Calculated properties

According to DFT-HSE06, a neutral interstitial H atom in GeSi11 in No. 146 (in the silicon-rich limit, using a cell of 48 atoms) (remark: doubtful: it includes the strain energy of another functional's geometry) has a formation energy of 1.82 eV.
According to MS-PBEl, a neutral Se-site vacancy (site 8 of 8) in zirconium tin platinum selenide (Zr2SnPtSe8) in No. 156 (36-atom supercell, referenced to the pure elements) (remark: doubtful: it includes the strain energy of another functional's geometry) has a formation energy of 1.89 eV.
According to PET-OMat-S (machine-learned potential), a neutral Pd-site vacancy (5-fold site) in lanthanum palladium gold arsenide (La2Pd3AuAs4) in No. 115 (30-atom supercell, referenced to the pure elements) has a formation energy of 1.41 eV.
At the vdW-DF2 level, neutral interstitial O in strontium iridium gallium oxide (Sr2IrGaO6) in No. 12 (30-atom supercell, referenced to the pure elements) (remark: doubtful: it includes the strain energy of another functional's geometry) shows a formation energy of 2.57 eV.
According to SOGGA, a neutral N vacancy (site 4 of 4) in Ga5N4As in R3m (30-atom cell, from the pure elements) (remark: doubtful: it includes the strain energy of another functional's geometry) has a formation energy of 1.35 eV.
At the PET-OMAD-S (machine-learned potential) level, a neutral Ir vacancy in Ta2IrGa3 in P63/mmc (36-atom cell, from the pure elements) shows a formation energy of 1.69 eV.
According to PET-MAD-S 1.6 (machine-learned potential), a neutral Sr interstitial in SrCa2YPd in P4/mmm (30-atom cell, from the pure elements) has a formation energy of -0.43 eV.
At the DFT (LDA) level, a neutral As antisite on the P site in B2PAs in No. 8 (biaxial ε_∥ = +1.2% in (10-10) ({211} in cubic indices), 36 atoms/cell, μ_i from the pure elements) (remark: doubtful: it includes the strain energy of another functional's geometry) shows a formation energy of 0.70 eV.
According to DFT-r2SCAN, a neutral In-site vacancy (site 2 of 4) in ordered InP0.75Sb0.25 in No. 1 (32-atom supercell, referenced to the pure elements) has a formation energy of 2.65 eV.
At the rVV10 level, a neutral Te-site vacancy (next to 3 Pt) in titanium platinum telluride (TiPtTe4) in No. 164 (24-atom supercell, referenced to the pure elements) shows a formation energy of 1.58 eV.
According to PET-OMAD-S (machine-learned potential), a neutral Pd-site vacancy (site 2 of 7) in intermetallic Pd11In5 in No. 10 (in the indium-rich limit, using a cell of 32 atoms) has a formation energy of 0.45 eV.
According to OFR2, a neutral Ga antisite on the Al site (site 5 of 5) in Ga2Al5PAs6 in No. 8 (28-atom supercell, referenced to the pure elements) (remark: doubtful: it includes the strain energy of another functional's geometry) has a formation energy of 0.32 eV.
At the DFT-r2SCAN level, a neutral Ni-site vacancy (site 1 of 2) in Ni2GaGeO6 in No. 146 (40-atom supercell, referenced to the pure elements) shows a formation energy of 3.29 eV.
According to PET-OMAD-S+D3(BJ) (machine-learned potential), a neutral S-on-Se antisite in YAgSSe in Cmm2 (32-atom cell, from the pure elements) has a formation energy of -0.52 eV.
At the SevenNet-0 (machine-learned potential) level, a neutral Cd-on-Zn antisite (next to 1 Se and 3 Te) in Cd2Zn2SeTe3 in Pm (32-atom cell, from the pure elements) shows a formation energy of 0.08 eV.
According to PET-OMAD-S (machine-learned potential), a neutral W antisite on the Si site (next to 1 Nb, 5 Si, 3 Ta and 1 W) in tantalum niobium tungsten silicide (TaNbWSi6) in No. 42 (27-atom supercell, referenced to the pure elements) has a formation energy of 2.50 eV.
At the DFT (LDA) level, a neutral Ge-site vacancy (next to 2 Ge and 2 Si) in Ge3Si8C in No. 8 (36-atom supercell, referenced to the pure elements) (remark: doubtful: it includes the strain energy of another functional's geometry) shows a formation energy of 1.78 eV.
At the SevenNet-0 (machine-learned potential) level, a neutral Ti-site vacancy in tantalum tungsten titanium carbide (Ta2WTiC4) in No. 65 (32-atom supercell, referenced to the pure elements) shows a formation energy of 4.57 eV.
According to DFT-HSE06, a neutral Al-on-W antisite in Ti2WAl in Fm-3m (32-atom cell, from the pure elements) (remark: doubtful: it includes the strain energy of another functional's geometry) has a formation energy of -1.62 eV.
According to DFT-r2SCAN, a neutral Si antisite on the Cr site (site 2 of 2) in chromium manganese silicide (Cr5MnSi2) in No. 115 (32-atom supercell, referenced to the pure elements) has a formation energy of 0.64 eV.
According to r2SCAN+SOC, a neutral interstitial H atom in intermetallic CaTaPd6 in No. 123 (32-atom supercell, referenced to the pure elements) (remark: doubtful) has a formation energy of -0.12 eV.
According to DFT-PBEsol, a neutral In-site vacancy (site 2 of 3) in indium gallium aluminum antimonide (In3Ga2Al2Sb7) in No. 8 (42-atom supercell, referenced to the pure elements) has a formation energy of 1.83 eV.
According to PET-OMat-S (machine-learned potential), a neutral In-site vacancy (site 1 of 2) in rubidium scandium indium chloride (RbScIn2Cl6) in No. 146 (30-atom supercell, referenced to the pure elements) has a formation energy of 0.89 eV.
According to DFT (LDA), a neutral Ca-site vacancy in intermetallic CaIn3 in No. 194 (in the calcium-rich limit, using a cell of 24 atoms) (remark: doubtful: it includes the strain energy of another functional's geometry) has a formation energy of 2.23 eV.
According to DFT-r2SCAN, a neutral F interstitial in VNb4O12 in P1 (34-atom cell, from the pure elements) has a formation energy of -1.46 eV.
At the DFT-r2SCAN level, a neutral La-site vacancy in lanthanum rhodium germanide (LaRhGe2) in No. 63 (32-atom supercell, referenced to the pure elements) shows a formation energy of 4.87 eV.
At the DFT-r2SCAN level, a neutral Ni vacancy (site 1 of 4) in Ca3LaNi8 in R3m (36-atom cell, from the pure elements) shows a formation energy of 1.31 eV.
According to r2SCAN+SOC, a neutral Sb interstitial in LaPt3Sb in I4mm (25-atom cell, from the pure elements) (remark: doubtful: it includes the strain energy of another functional's geometry) has a formation energy of 1.33 eV.
According to DFT (LDA), a neutral Sb-on-Ga antisite (site 1 of 3) in In4Ga3Sb7 in Cm (42-atom cell, from the pure elements) (remark: doubtful: it includes the strain energy of another functional's geometry) has a formation energy of 1.09 eV.
At the DFT-PBEsol level, a neutral Ba-site vacancy (next to 2 Br, 2 Sb and 2 Se) in Ba4SbSe2Br in No. 139 (32-atom supercell, referenced to the pure elements) shows a formation energy of 4.00 eV.
At the PET-OMat-S (machine-learned potential) level, a neutral interstitial C atom in intermetallic WCrCo2 in No. 123 (32-atom supercell, referenced to the pure elements) shows a formation energy of -0.12 eV.
According to optPBE-vdW, a neutral H interstitial in Ta6WC7 in P-1 (42-atom cell, from the pure elements) (remark: doubtful: it includes the strain energy of another functional's geometry) has a formation energy of 2.22 eV.